Formula & Space group & Case & Theory & Result \\
\hline
La$_{6}$AuIn$_{2}$ & #189 & - & PBEsol & bulk modulus B$_{0}$ 42 GPa \\
Cu$_{2}$BeSiSe$_{4}$ & #121 & (0 0 1)-oriented surface & r2SCAN & γ$_{surf}$ 0.51 J m⁻² \\
Sc$_{3}$Os$_{4}$In & #229 & (1 1 0)-oriented surface & r2SCAN & γ$_{surf}$ 1.68 J m⁻² \\
TlCuHfTe$_{3}$ & #11 & - & r2SCAN+rVV10 & formation energy from the elements -0.62 eV atom⁻¹ \\